According to DFT (PBEsol), the InGaAs$_2$(100) surface (P$\bar{4}$m2) (14.5 Å film) has a calculated smallest valence-to-conduction band gap at the same k-point of 0.519 eV. As measured, Ga0.5In0.5As (alloy, F-43m) has a band gap of 0.72 eV (polycrystal, 300 K, direct, n = 5e16 to 2.5e18 cm-3, photoconductivity).